We ran DFT-PBEsol on RhZr3N [Cmcm] and found that its density of states within about 0.2 eV of the Fermi level is 0.619 states/eV per atom, its shear modulus (Hill average) is 77.11 GPa, its Young's modulus (Hill average) is 201.9 GPa, its Poisson's ratio (Hill average) is 0.309, its longitudinal speed of sound in a polycrystal is 5.938 km/s and its transverse speed of sound in a polycrystal is 3.121 km/s.